DFT results

SevenNet-0 (machine-learned potential) gives Lu substituting for Ti in rock-salt TiN [Fm-3m] (1 in 16) a substitutional energy of 0.26 eV.
vdW-DF2 predicts that the (100) surface of CoPt8 [I4/mmm] (16.5 Å film) has a calculated VBM–CBM gap of 0.00 eV.
optB86b-vdW predicts that the (110) zinc-blende ZnPo surface (6.7 Å film) (remark: doubtful: it includes the strain energy of another functional's geometry) has an E_surf of 0.35 J m-2.
HSE06 predicts that a neutral Bi-on-Te antisite (3-fold site) in a sheet of Bi2Sb2Se3Te3 (20-atom cell) (remark: doubtful: the cells may differ in a second way, such as a distortion that only some of them made, so their differences needn't come from the stated change) has a calculated maximum gap around the Fermi energy of 0.444 eV and a calculated occupied-unoccupied gap of 0.258 eV.
HSE06 predicts that the (010) SnGe₃ surface [Pmm2, orthorhombic] (13.7 Å film, hydrogen-capped) (remark: doubtful: it includes the strain energy of another functional's geometry) has an excess energy per unit surface area vs. the bulk and free H₂ molecules of 0.303 J m-2.
r²SCAN+SOC predicts that a neutral Nb vacancy (V(Nb)) in Sr₃HfNb₂O₉ [P4/mmm, tetragonal] (30-atom cell, from the pure elements) (remark: doubtful: it includes the strain energy of another functional's geometry) has a ΔE_f of 5.96 eV.
PBEsol predicts that a (101̄1) slab of Ti₂Ta (about 9 Å thick, with Sc for the outermost Ti) has an average distance from each atom to its closest neighbor of 2.692 Å, a vertical distance between the top and bottom atoms of 8.247 Å and a distance from a substituted site to the nearest host atom in the film of 2.787 Å.
vdW-DF2 gives the (101̄0) Pd₅Ni surface [R32, rhombohedral] (4.0 Å film) a total magnetic moment per atom of 0.48 μB/atom.
PET-OMat-S (machine-learned potential) predicts that V₂RhC [P6₃/mmc, hexagonal] has a K_0 of 229 GPa.
PBEsol predicts that the (100) Hf₄VN₄ surface [I4/m, tetragonal] (3.4 Å film) has a vacuum work function of 2.92 eV.
HSE12 gives the (110) Nb₃Ir₄Zn surface [P4/mmm, tetragonal] (10.1 Å film) (remark: doubtful: it includes the strain energy of another functional's geometry) an E_surf of 2.82 J m-2.
HSE06 gives the (110) surface of IrRh3 [Pmmm] (4.4 Å film) a vacuum work function of 5.31 eV.